DFT results

| compound | symmetry | case | method | remark | enthalpy of formation [eV per atom] | observed |
|---|---|---|---|---|---|---|
| GeSiO4 | P2_1/c, no. 14 | - | GGA-PBEsol | - | -2.29 | - |
| B2 TiAl | Pm-3m, no. 221 | - | SCAN | - | -0.31 | TiAl (P4/mmm): formation enthalpy -75 kJ/mol, or -0.39 eV/atom |
| VTi3Si8 | Pmm2, no. 25 | - | SCAN | doubtful: it includes the strain energy of another functional's geometry | -0.45 | - |
| ZnGeN2 | P3m1, no. 156 | - | RPBE | - | 0.14 | - |
| Cd5Se2Te3 | Cm, no. 8 | - | r2SCAN meta-GGA | - | -0.63 | - |
| TiSnSe4 | Imma | - | PET-MAD-S 1.6 (machine-learned potential) | - | -0.83 | - |
| bixbyite In2O3 | Ia-3, no. 206 | - | GGA-PBE | - | -1.52 | formation enthalpy -221.3 kcal/mol (298 K) |
| MgHg3S4 | Pm, no. 6 | - | r2SCAN meta-GGA | - | -0.55 | - |
| Nb2TeSe | P3m1, no. 156 | - | rVV10 | - | -0.13 | - |
| SnSrZr2O6 | P4/mmm | - | GGA-PBEsol | - | -2.89 | - |
| HfTiV2Si4 | Pm, no. 6 | - | PET-OMat-S (machine-learned potential) | - | -0.55 | - |
| VSiC2 | P3m1, no. 156 | - | optB86b-vdW | - | -0.06 | - |
| polar orthorhombic ZrO2 | - | - | SevenNet-0 (machine-learned potential) | - | -3.35 | ZrO2 (phase not stated): formation enthalpy -1097 kJ/mol (298 K) |
| FeCu3 | P4/mmm | - | GGA-PBEsol | - | 0.20 | - |
| B2Al2Sb3As | R3m, no. 160 | - | PBE+D3 | doubtful: it includes the strain energy of another functional's geometry | 0.32 | - |
| In6AlP4As3 | R3m, no. 160 | - | r2SCAN meta-GGA | doubtful: it includes the strain energy of another functional's geometry | -0.40 | - |
| Co2PtNi | Pmmm, no. 47 | - | PET-OMat-S (machine-learned potential) | - | -0.05 | - |
| HgZn3Se4 | P3m1, no. 156 | - | GGA-PBEsol | - | -0.53 | - |
| Sc3TaO7 | C2221 | - | r2SCAN meta-GGA | doubtful: it includes the strain energy of another functional's geometry | -3.59 | - |
| Hf2Se3Te | P-3m1, no. 164 | P-3m1 site ordering, fraction of unlike pairs = 25% | PBE+D3(BJ) | - | -1.20 | - |
| Ni3Cd4 | C2/m | - | GGA-PBE | - | 0.10 | - |
| HfTa4C5 | C2/m | - | PET-MAD-S 1.6 (machine-learned potential) | - | -0.82 | - |
| Zr2SiN4 | Imma, no. 74 | - | GGA-PBE | doubtful: it includes the strain energy of another functional's geometry | -1.14 | - |
| MnZnTe2 | R3m, no. 160 | - | DFT-LDA | not the ground state | 0.14 | - |